Crystal, Symmetry, Theory, Result
La3Y4S8, C2/m, r2SCAN, states at the Fermi level per eV per atom of its element (La 5d) 0.55; states at the Fermi level per eV per atom of its element (La 4f) 0.15; states at the Fermi level per eV per atom of its element (Y 4d) 0.62; states at the Fermi level per eV per atom of its element (S 3p) 0.053
As2AuTe, P2/m, r2SCAN, absorption of a small sphere in water (400 to 700 nm) 9.1 μm²/μm³; absorption of a small sphere in water (700 to 1350 nm) 2.3 μm²/μm³
SrCa6Zn2, C2/m, r2SCAN, bulk modulus 21 GPa
GePdY2, Amm2, r2SCAN, "electrons per atom (filled shells, Ge 4p) 3.3; band centre from the Fermi level (filled shells, Ge 4p) -2.10 eV"